Calculated properties

## the gas-phase reaction PbBr → Pb + Br
a collision-limit estimate on CCSD(T)//PBE0-D3(BJ) results
remark: not checked against measurements; spin-orbit coupling is treated only roughly
log10 of an upper bound on the high-pressure rate constant in s⁻¹ (200 °C): -14.5
log10 of an upper bound on the high-pressure rate constant in s⁻¹ (300 °C): -9.6
log10 of an upper bound on the high-pressure rate constant in s⁻¹ (400 °C): -6.1

## CH2CHC adsorbed on Ru/Si-terminated CsCl-type RuSi(110)
r²SCAN+rVV10//rev-vdW-DF2 results
remark: the same calculation in rev-vdW-DF2 missed its lab check
formation energy (against CH4(g) and H2(g)): 3.62 eV

## second transition state in the aqueous cleavage of the Si-O bond of Si(CH3)(OH)2-OSiH3 (a cluster model of a low-k organosilicate) by NH2OH (by its O), 3 further explicit waters, etchant at 1 mol/L, associative path; at this point: Si-O breaks
ωB97M-V/SMD//B3LYP-D4 results
Si-O Wiberg bond order (bond to the leaving group): 0.14
intrinsic atomic orbital charge on the central Si: 1.79 e
intrinsic atomic orbital charge on the leaving O: -1.03 e

## clean NiSi(010) (Pnma setting, b the shortest axis), surface Si atom (bonded to H, 4 Ni and Si, and to Al of the adsorbate; 0.1 Å below the adsorbate-free surface's top heavy atom) beside intact adsorbed AlH3(NMe3), adsorbed at an areal density of 0.89/nm²
r²SCAN on r²SCAN+rVV10 geometries results
remark: the thin slab distorts; the surface is metastable, as it has a lower form; at best metastable, as a reacted form is lower
Bader charge of Si (ground state): 0.61 e
Bader charge of Si (with the core hole, counting its charge): -0.29 e